Simulation summary

With r²SCAN, we obtain for Nb₃InB₂ (P6₃/mmc) a quadrupole coupling size (B) of 0.220 MHz and a highest NQR line (B) of 0.110 MHz.

With r²SCAN+rVV10, we obtain for RbSrAsS₄ (P2₁/m) a quadrupole coupling size (Sr) of 24.7 MHz, a highest NQR line (Sr) of 3.90 MHz, a field gradient Vzz (As) of 1.44 ×10²¹ V/m², a field gradient's asymmetry (As) of 0.04, a quadrupole coupling size (As) of 10.8 MHz and a highest NQR line (As) of 5.42 MHz.

Calculations on Zr₂BiSb₂ (P4/mbm) with r²SCAN yield a quadrupole coupling size (Bi) of 788 MHz, a highest NQR line (Bi) of 131 MHz, a field gradient Vzz (Sb) of 5.30 ×10²¹ V/m², a field gradient's asymmetry (Sb) of 0.37, a quadrupole coupling size (Sb) of 69.6 MHz and a highest NQR line (Sb) of 20.3 MHz.

With r²SCAN, we obtain for Yb₄As₂O (I4/mmm) a quadrupole coupling size (O) of 2.38 MHz and a highest NQR line (O) of 0.714 MHz.

Calculations on VPd₉Zn₂ (P4/mmm) with r²SCAN yield a quadrupole coupling size (Zn) of 1.03 MHz and a highest NQR line (Zn) of 0.308 MHz.

Calculations on Sr2Pd4Ga3Bi (P-4m2) with r²SCAN yield a quadrupole coupling size (Bi) of 375 MHz and a highest NQR line (Bi) of 62.6 MHz.

Calculations on K₂ZnI₂Br₂ (Ama2) with r²SCAN+rVV10 yield a quadrupole coupling size (I) of 514 MHz and a highest NQR line (I) of 154 MHz.

Calculations on BaMnSb₂ (I4/mmm) with r²SCAN+rVV10 yield a quadrupole coupling size (Mn) of 8.34 MHz and a highest NQR line (Mn) of 2.50 MHz.